Simulation summary

According to DFT-r2SCAN, Ca₂Pb₃SnSb₂ in P4̄m2 (remark: doubtful: it includes the strain energy of another functional's geometry) has an energy relative to the composition-weighted average of Ca₂Pb₃Sn₃ and Ca₂Pb₃Sb₃ in their P4̄m2 forms of -3.915 meV atom⁻¹.